Relaxed structures from a DFT study of an ordered monolayer of the carboxylic acid C7H5F9O2 (R-COOH → RCOO* + ½ H2, R = 1H,1H,2H,2H-perfluorohexyl) on bare Rh(111)

They can include metastable forms, forms that only their symmetry keeps from distorting, and reference structures, such as a clean host or a free molecule. Many lattices were held, and may come from another functional. Learned potentials proposed many of the starting structures, and made any amorphous part.

A slab (14 C, 18 F, 8 H, 4 O and 40 Rh atoms), relaxed in rev-vdW-DF2 with the first 20 atoms held:
84
Lattice="0 -9.2788 0 6.6964 -2.3197 0 0 0 36" pbc="T T F"
Rh 4.018 -10.052 1
Rh 0 -7.732 1
Rh 2.679 -7.732 1
Rh 5.357 -7.732 1
Rh 1.339 -5.413 1
Rh 4.018 -5.413 1
Rh 0 -3.093 1
Rh 2.679 -3.093 1
Rh 5.357 -3.093 1
Rh 1.339 -0.773 1
Rh 5.357 -10.825 3.187
Rh 1.339 -8.505 3.187
Rh 4.018 -8.505 3.187
Rh 0 -6.186 3.187
Rh 2.679 -6.186 3.187
Rh 5.357 -6.186 3.187
Rh 1.339 -3.866 3.187
Rh 4.018 -3.866 3.187
Rh 0 -1.546 3.187
Rh 2.679 -1.546 3.187
Rh 5.351 -9.278 5.336
Rh 1.341 -6.957 5.332
Rh 0.001 -4.626 5.339
Rh 2.671 -9.284 5.363
Rh 4.017 -6.942 5.366
Rh 2.68 -4.633 5.366
Rh 5.351 -4.631 5.389
Rh 1.349 -2.315 5.39
Rh 4.018 -2.331 5.398
Rh 6.694 -2.324 5.358
Rh 4.034 -10.022 7.511
Rh 0.002 -7.692 7.489
Rh 2.68 -7.722 7.507
Rh 5.358 -7.734 7.514
Rh 1.311 -5.429 7.499
Rh 6.695 -5.442 7.508
Rh 4.008 -5.426 7.599
Rh 2.677 -3.102 7.59
Rh 5.386 -3.072 7.585
Rh 1.358 -0.759 7.568
O 1.227 -0.594 9.629
O 3.825 -5.301 9.67
O 2.669 -3.338 9.655
O 5.646 -2.913 9.658
C 3.225 -4.328 10.24
C 0.097 -0.441 10.203
H 6.162 -9.572 11.063
C 0.121 -9.266 11.642
H 4.868 -10.612 11.695
C 5.927 -10.345 11.817
C 3.177 -4.371 11.754
H 1.162 -9.056 11.924
H 2.483 -2.315 11.964
H 2.879 -5.388 12.058
H 4.216 -4.24 12.106
H 1.2 -3.534 12.118
H 6.447 -3.12 12.287
C 2.251 -3.315 12.364
F 5.573 -7.449 12.912
F 3.909 -8.901 13.054
C 6.149 -9.74 13.187
F 0.73 -6.893 13.266
C 5.15 -8.59 13.551
C 2.398 -3.277 13.873
F 0.193 -2.423 14.096
F 6.064 -10.712 14.16
F 3.702 -2.964 14.211
F 1.88 -0.986 14.191
F 2.121 -4.514 14.42
C 1.47 -2.237 14.572
F 4.613 -5.938 14.915
F 2.856 -7.255 15.042
C 5.001 -8.311 15.081
C 4.127 -7.073 15.462
F 6.247 -8.132 15.606
F 4.413 -9.389 15.676
C 1.412 -2.294 16.132
F 6.062 -3.373 16.358
F 0.792 -3.45 16.507
F 1.245 -9.213 16.595
F 2.683 -2.292 16.63
F 4.128 -6.94 16.806
C 0.636 -1.119 16.815
F 0.605 -1.346 18.148

A slab (14 C, 18 F, 8 H, 4 O and 40 Rh atoms), relaxed in rev-vdW-DF2 with the first 20 atoms held:
84
Lattice="-9.3749 6.9591 0 -2.6785 -4.6394 0 0 0 36" pbc="T T F"
Rh -2.678 -3.093 1
Rh -6.696 -0.773 1
Rh -4.018 -0.773 1
Rh -1.339 -0.773 1
Rh -10.714 1.546 1
Rh -8.036 1.546 1
Rh -5.357 1.546 1
Rh -2.678 1.546 1
Rh -9.375 3.866 1
Rh -6.696 3.866 1
Rh -5.357 -1.546 3.187
Rh -2.679 -1.546 3.187
Rh -9.375 0.773 3.187
Rh -6.696 0.773 3.187
Rh -4.018 0.773 3.187
Rh -1.339 0.773 3.187
Rh -10.714 3.093 3.187
Rh -8.036 3.093 3.187
Rh -5.357 3.093 3.187
Rh -9.375 5.413 3.187
Rh -1.344 -2.321 5.34
Rh -4.025 -2.317 5.399
Rh -8.04 -0.006 5.369
Rh -5.351 -0.005 5.361
Rh -2.676 0 5.372
Rh -9.388 2.312 5.362
Rh -6.701 2.326 5.369
Rh -4.008 2.315 5.362
Rh -8.039 4.633 5.366
Rh -9.367 6.95 5.375
Rh -2.663 -3.1 7.513
Rh -6.699 -0.765 7.509
Rh -1.324 -0.794 7.505
Rh -8.025 1.552 7.509
Rh -5.376 1.556 7.498
Rh -9.397 3.853 7.502
Rh -4.015 -0.767 7.592
Rh -10.716 1.54 7.615
Rh -2.678 1.551 7.585
Rh -6.691 3.865 7.585
O -2.787 1.415 9.65
O -3.936 -0.554 9.654
O -6.863 3.944 9.657
O -8.038 5.898 9.708
C -3.377 0.442 10.229
C -7.542 4.852 10.251
H -9.928 4.318 11.386
H -5.626 0.257 11.604
C -3.453 0.469 11.735
C -7.781 4.634 11.729
H -7.438 3.619 11.975
H -3.194 -0.537 12.097
H -2.728 1.194 12.13
H -5.082 1.898 12.066
C -9.262 4.818 12.11
H -9.526 5.886 12.137
C -4.883 0.821 12.191
H -9.837 0.704 12.297
F -2.484 -2.94 13.23
F -9.403 2.814 13.384
F -7.41 0.328 13.521
C -9.508 4.198 13.475
C -5.047 0.442 13.648
F -4.952 -0.935 13.775
C -1.529 -2.442 14.09
F -1.666 -1.078 14.135
F -6.485 2.243 14.179
C -6.399 0.877 14.28
F -4.034 0.994 14.4
F -8.55 4.614 14.367
F -4.2 -3.11 15.367
C -1.803 -3.006 15.523
F -11.091 2.591 15.478
F -9.023 0.51 15.738
C -6.626 0.471 15.773
F -6.64 -0.892 15.86
C -3.195 -2.657 16.144
F -3.327 -1.324 16.317
C -7.955 0.983 16.415
F -8 2.333 16.43
F -10.234 4.436 16.381
F -5.602 0.959 16.531
F -3.281 -3.26 17.352
F -8.017 0.534 17.688

A slab (14 C, 18 F, 8 H, 4 O and 40 Rh atoms), relaxed in rev-vdW-DF2 with the first 20 atoms held:
84
Lattice="0 -9.2788 0 6.6964 -2.3197 0 0 0 36" pbc="T T F"
Rh 4.018 -10.052 1
Rh 0 -7.732 1
Rh 2.679 -7.732 1
Rh 5.357 -7.732 1
Rh 1.339 -5.413 1
Rh 4.018 -5.413 1
Rh 0 -3.093 1
Rh 2.679 -3.093 1
Rh 5.357 -3.093 1
Rh 1.339 -0.773 1
Rh 5.357 -10.825 3.187
Rh 1.339 -8.505 3.187
Rh 4.018 -8.505 3.187
Rh 0 -6.186 3.187
Rh 2.679 -6.186 3.187
Rh 5.357 -6.186 3.187
Rh 1.339 -3.866 3.187
Rh 4.018 -3.866 3.187
Rh 0 -1.546 3.187
Rh 2.679 -1.546 3.187
Rh 0 -4.639 5.336
Rh 1.344 -2.313 5.333
Rh 6.683 -11.592 5.392
Rh 2.682 -9.269 5.356
Rh 5.366 -9.281 5.371
Rh 1.337 -6.96 5.367
Rh 4.008 -6.954 5.393
Rh 2.686 -4.647 5.358
Rh 5.353 -4.638 5.365
Rh 4.03 -2.322 5.364
Rh 4.014 -10.053 7.51
Rh 5.364 -7.724 7.507
Rh 1.327 -5.379 7.504
Rh 0.022 -3.101 7.499
Rh 2.654 -3.075 7.503
Rh 1.347 -0.802 7.498
Rh 6.695 -10.036 7.604
Rh 2.679 -7.733 7.568
Rh 4.018 -5.403 7.586
Rh 5.349 -3.097 7.6
O 2.495 -7.872 9.618
O 0.226 -7.693 9.678
O 4.085 -5.25 9.657
O 5.271 -3.302 9.675
C 1.371 -7.835 10.225
C 4.697 -4.292 10.243
H 2.858 -9.619 11.713
C 1.413 -7.983 11.73
H 6.079 -6.141 11.654
C 4.787 -4.373 11.749
H 0.264 -2.278 11.836
H 3.584 -8.015 11.912
H 0.529 -8.558 12.044
C 6.058 -5.15 12.141
H 3.894 -4.891 12.13
C 2.72 -8.635 12.194
H 1.303 -6.976 12.172
H 4.821 -3.357 12.168
F 1.763 -3.293 13.52
F 5.096 -9.087 13.588
C 6.091 -5.361 13.642
C 2.727 -8.832 13.692
F 0.548 -5.115 13.808
F 3.875 -1.627 13.867
F 4.989 -6.092 14.031
F 1.622 -9.564 14.079
C 3.986 -9.583 14.223
C 0.658 -3.793 14.163
F 2.653 -7.614 14.339
F 6.028 -4.147 14.296
F 6.275 -10.707 15.62
F 2.941 -4.92 15.561
C 0.896 -3.687 15.709
C 4.221 -9.482 15.768
F 4.803 -8.279 16.035
F 1.482 -2.486 15.971
F 1.179 -5.992 16.333
C 1.815 -4.802 16.303
C 5.145 -10.598 16.357
F 3.027 -9.544 16.425
F 6.398 -6.061 16.366
F 4.514 -2.513 16.375
F 5.48 -10.27 17.623
F 2.158 -4.466 17.565

A slab (7 C, 9 F, 4 H, 2 O and 24 Rh atoms), relaxed in rev-vdW-DF2 with the first 12 atoms held:
46
Lattice="-6.6964 2.3197 0 -2.6785 -4.6394 0 0 0 36" pbc="T T F"
Rh -5.357 -3.093 1
Rh -2.679 -3.093 1
Rh -6.696 -0.773 1
Rh -4.018 -0.773 1
Rh -1.339 -0.773 1
Rh -5.357 1.546 1
Rh -4.018 -3.866 3.187
Rh -8.036 -1.547 3.187
Rh -5.357 -1.547 3.187
Rh -2.679 -1.547 3.187
Rh -6.696 0.773 3.187
Rh -4.018 0.773 3.187
Rh -5.356 -0.003 5.347
Rh -9.371 -2.314 5.366
Rh -6.681 -2.33 5.379
Rh -4.013 -2.323 5.372
Rh -1.346 -2.323 5.366
Rh -2.678 0.001 5.36
Rh -6.695 -0.771 7.515
Rh -4.028 -0.759 7.503
Rh -1.332 -0.801 7.498
Rh -5.357 1.529 7.513
Rh -5.359 -3.098 7.592
Rh -2.674 -3.097 7.584
O -5.135 -3.243 9.666
O -2.861 -3.083 9.656
C -3.993 -3.229 10.233
C -3.924 -3.488 11.723
F -5.716 -1.107 11.83
H -0.867 0.119 11.821
H -3.405 0.905 11.876
H -3.14 -2.846 12.148
C -5.243 -3.369 12.487
C -5.544 -1.947 12.914
F -7.859 -2.404 13.086
F -7.703 0.274 13.205
H -2.521 0.66 13.402
F -4.488 -1.424 13.645
C -6.822 -1.861 13.803
C -7.271 -0.449 14.288
F -2.785 -3.51 14.915
F -6.612 -2.634 14.918
F -6.223 0.203 14.862
C -1.736 -2.766 15.34
F -2.152 -1.489 15.513
F -8.012 -0.926 16.527

A slab (7 C, 9 F, 4 H, 2 O and 24 Rh atoms), relaxed in rev-vdW-DF2 with the first 12 atoms held:
46
Lattice="-6.6964 2.3197 0 -2.6785 -4.6394 0 0 0 36" pbc="T T F"
Rh -5.357 -3.093 1
Rh -2.679 -3.093 1
Rh -6.696 -0.773 1
Rh -4.018 -0.773 1
Rh -1.339 -0.773 1
Rh -5.357 1.546 1
Rh -4.018 -3.866 3.187
Rh -8.036 -1.547 3.187
Rh -5.357 -1.547 3.187
Rh -2.679 -1.547 3.187
Rh -6.696 0.773 3.187
Rh -4.018 0.773 3.187
Rh -4.012 -2.319 5.34
Rh -2.674 -0.001 5.343
Rh -6.697 -2.318 5.373
Rh -8.022 -0.008 5.367
Rh -5.366 0.007 5.398
Rh -6.683 2.309 5.369
Rh -5.33 -3.113 7.498
Rh -2.704 -3.082 7.507
Rh -4 -0.788 7.51
Rh -1.359 -0.767 7.517
Rh -6.699 -0.777 7.585
Rh -5.358 1.547 7.586
O -6.742 -0.981 9.651
O -5.208 1.686 9.654
C -7.251 -2.003 10.222
F -1.993 -1.637 11.554
C -7.019 -2.141 11.711
H -5.998 -2.548 11.82
H -7.713 -2.891 12.109
H -6.433 -0.074 12.063
F -2.773 -3.533 12.391
C -7.094 -0.836 12.504
C -1.802 -2.561 12.56
F -3.593 -0.188 13.144
H -6.755 -1.032 13.531
F -4.458 -2.09 13.899
C -2.083 -1.865 13.928
C -3.465 -1.166 14.089
F -1.102 -0.93 14.136
F -1.985 -2.817 14.915
F -4.965 0.092 15.42
C -3.739 -0.492 15.474
F -2.824 0.462 15.746
F -3.741 -1.4 16.47

A slab (7 C, 9 F, 4 H, 2 O and 24 Rh atoms), relaxed in rev-vdW-DF2 with the first 12 atoms held:
46
Lattice="-6.6964 2.3197 0 -2.6785 -4.6394 0 0 0 36" pbc="T T F"
Rh -5.357 -3.093 1
Rh -2.679 -3.093 1
Rh -6.696 -0.773 1
Rh -4.018 -0.773 1
Rh -1.339 -0.773 1
Rh -5.357 1.546 1
Rh -4.018 -3.866 3.187
Rh -8.036 -1.547 3.187
Rh -5.357 -1.547 3.187
Rh -2.679 -1.547 3.187
Rh -6.696 0.773 3.187
Rh -4.018 0.773 3.187
Rh -4.018 -2.319 5.346
Rh -2.676 0.003 5.341
Rh -6.708 -2.313 5.399
Rh -8.025 -0.008 5.363
Rh -5.359 0.003 5.375
Rh -6.685 2.313 5.364
Rh -5.342 -3.106 7.516
Rh -2.699 -3.086 7.51
Rh -3.993 -0.791 7.506
Rh -1.37 -0.758 7.5
Rh -6.695 -0.77 7.572
Rh -5.362 1.544 7.592
O -6.639 -0.585 9.625
O -5.549 1.416 9.666
C -6.168 0.445 10.219
H -1.815 -2.347 11.297
H -1.577 -0.607 11.635
C -6.439 0.515 11.704
C -1.259 -1.625 11.917
H -6.114 -0.437 12.153
H -5.871 1.339 12.155
F -3.848 -2.549 12.905
F -3.479 -0.392 13.29
C -1.623 -1.87 13.365
C -3.134 -1.663 13.681
F -8.006 -0.854 13.71
F -0.898 -1.039 14.19
F -5.838 -2.494 14.743
C -3.559 -1.852 15.174
F -5.445 -0.372 15.187
C -5.079 -1.642 15.469
F -3.24 -3.117 15.572
F -2.881 -0.955 15.948
F -5.303 -1.877 16.78

A slab (7 C, 9 F, 4 H, 2 O and 28 Rh atoms), relaxed in rev-vdW-DF2 with the first 14 atoms held:
50
Lattice="-1.3393 6.9591 0 -5.3571 -4.6394 0 0 0 36" pbc="T T F"
Rh -5.357 -3.093 1
Rh -4.018 -0.773 1
Rh -1.339 -0.773 1
Rh -5.357 1.546 1
Rh -2.679 1.546 1
Rh -4.018 3.866 1
Rh -1.339 3.866 1
Rh -5.357 -1.546 3.187
Rh -2.679 -1.546 3.187
Rh -4.018 0.773 3.187
Rh -1.339 0.773 3.187
Rh -5.357 3.093 3.187
Rh -2.679 3.093 3.187
Rh -1.339 5.413 3.187
Rh -5.359 -0.002 5.345
Rh -2.683 4.641 5.341
Rh -5.354 -4.633 5.363
Rh -4.03 -2.331 5.375
Rh -2.681 0.004 5.363
Rh -4.007 2.31 5.372
Rh -1.339 2.316 5.368
Rh -4.019 -0.777 7.517
Rh -1.337 -0.804 7.505
Rh -5.356 1.532 7.518
Rh -4.015 3.87 7.515
Rh -1.339 3.888 7.508
Rh -5.353 -3.093 7.6
Rh -2.681 1.542 7.588
O -5.572 -3.153 9.674
O -2.497 1.509 9.653
C -1.361 1.461 10.236
F -5.946 -0.477 11.346
C -1.398 1.287 11.737
H -1.233 0.211 11.925
H -4.705 -2.682 12.036
H -2.409 1.523 12.087
C -5.694 -2.563 12.503
F -4.843 1.787 12.473
C -6.014 -1.086 12.585
F -3.761 -0.584 13.139
F -1.946 3.752 13.051
H -5.633 -2.939 13.535
C -5.047 -0.332 13.548
C -5.219 1.213 13.654
F -6.535 1.516 13.886
F -4.484 3.241 14.645
F -3.091 1.541 14.738
F -5.205 -0.859 14.807
C -4.395 1.898 14.797
F -4.881 1.572 16.011

A slab (7 C, 9 F, 4 H, 2 O and 28 Rh atoms), relaxed in rev-vdW-DF2 with the first 14 atoms held:
50
Lattice="-1.3393 6.9591 0 -5.3571 -4.6394 0 0 0 36" pbc="T T F"
Rh -5.357 -3.093 1
Rh -4.018 -0.773 1
Rh -1.339 -0.773 1
Rh -5.357 1.546 1
Rh -2.679 1.546 1
Rh -4.018 3.866 1
Rh -1.339 3.866 1
Rh -5.357 -1.546 3.187
Rh -2.679 -1.546 3.187
Rh -4.018 0.773 3.187
Rh -1.339 0.773 3.187
Rh -5.357 3.093 3.187
Rh -2.679 3.093 3.187
Rh -1.339 5.413 3.187
Rh -4.019 -2.319 5.345
Rh -2.676 -0.001 5.34
Rh -5.361 0 5.369
Rh -6.69 2.318 5.364
Rh -4.032 2.312 5.375
Rh -1.343 2.333 5.375
Rh -2.676 4.632 5.361
Rh -5.358 -3.093 7.52
Rh -3.997 -0.787 7.511
Rh -1.366 -0.758 7.505
Rh -2.675 1.541 7.516
Rh -4.033 3.869 7.516
Rh -5.354 1.544 7.598
Rh -1.346 3.862 7.592
O -5.465 1.362 9.67
O -1.36 4.093 9.658
C -6.134 0.432 10.236
F -4.22 -1.7 11.265
C -6.274 0.524 11.739
H -1.198 6.201 11.977
H -4.126 0.75 12.086
H -1.727 4.498 12.054
C -4.648 -1.278 12.508
C -4.984 0.201 12.505
F -3.864 3.463 12.467
F -5.757 -2.038 12.832
F -2.426 -0.865 13.228
C -3.531 -1.617 13.545
H -5.105 0.516 13.552
C -4.424 3.852 13.651
F -5.515 3.063 13.9
F -3.012 2.241 14.671
F -2.285 4.316 14.671
F -3.971 -1.231 14.787
C -3.387 3.538 14.784
F -3.928 3.724 16.005

A slab (7 C, 9 F, 4 H, 2 O and 28 Rh atoms), relaxed in rev-vdW-DF2 with the first 14 atoms held:
50
Lattice="-1.3393 6.9591 0 -5.3571 -4.6394 0 0 0 36" pbc="T T F"
Rh -5.357 -3.093 1
Rh -4.018 -0.773 1
Rh -1.339 -0.773 1
Rh -5.357 1.546 1
Rh -2.679 1.546 1
Rh -4.018 3.866 1
Rh -1.339 3.866 1
Rh -5.357 -1.546 3.187
Rh -2.679 -1.546 3.187
Rh -4.018 0.773 3.187
Rh -1.339 0.773 3.187
Rh -5.357 3.093 3.187
Rh -2.679 3.093 3.187
Rh -1.339 5.413 3.187
Rh -5.361 0.007 5.34
Rh -2.679 0.001 5.343
Rh -4.017 -2.321 5.363
Rh -0.001 0.008 5.366
Rh -4.014 2.329 5.368
Rh -1.327 2.312 5.373
Rh -2.69 4.631 5.375
Rh -1.34 -0.775 7.517
Rh -4.016 -0.747 7.499
Rh -5.355 1.52 7.513
Rh -2.676 1.533 7.521
Rh -1.334 3.871 7.514
Rh -5.359 -3.099 7.595
Rh -4.013 3.863 7.596
O -5.162 -2.951 9.659
O -4.222 3.96 9.662
C -4.02 -2.81 10.217
H -3.518 -0.319 10.806
C -4.007 -2.29 11.634
H -2.144 -1.142 11.581
C -3.227 -0.96 11.656
F -2.898 1.87 11.941
H -5.046 -2.146 11.958
H -3.529 -3.025 12.298
C -3.528 -0.193 12.925
F -4.865 0.165 12.951
F -1.373 0.778 13.137
C -2.702 1.118 13.075
F -2.205 4.063 13.387
F -3.292 -0.976 14.036
F -4.332 2.459 14.2
C -3.043 2.011 14.313
C -2.143 3.277 14.49
F -0.858 2.929 14.713
F -2.931 1.274 15.453
F -2.589 3.986 15.548
